When Sc3Te2Se2 [C2/m] is calculated with r2SCAN meta-GGA, the γ (most stable face and termination) is 0.34 J m-2 and the WF of the most easily formed facet in its most stable termination is 4.33 eV. We ran r2SCAN meta-GGA on La2Pd4Zn5 [Fmmm] and found that its γ (most stable face and termination) is 0.95 J m-2 and its WF of the most easily formed facet in its most stable termination is 2.54 eV.